Compound, Symmetry, System, Method, Remark, Result
orthorhombic Fe2PtPd, Cmmm, "Au_Pd center, doped with 12.5% gold", GGA-PBEsol, -, lattice constant a 5.366 Å; lattice constant b 7.424 Å; lattice constant c 2.682 Å; mean distance from the doped site to its 12 nearest neighbours 2.686 Å; change in volume per atom 0.592 %
cubic CoTiF6, Fm-3m, "v_F[0] center, 32-atom cell, μ_i = μ_i(pure element)", GGA-PBEsol, not the ground state, defect formation energy 4.13 eV
RhSn, P213, "(001) surface, 5.1 Å film", PET-OMat-S (machine-learned potential), -, surface energy 0.92 J/m²
SnGeBi4Se4Te4, -, "v_Se[0] center (site 1 of 4) in a sheet, 28-atom cell, μ_i = μ_i(pure element)", r²SCAN, doubtful: it includes the strain energy of another functional's geometry, defect formation energy 1.70 eV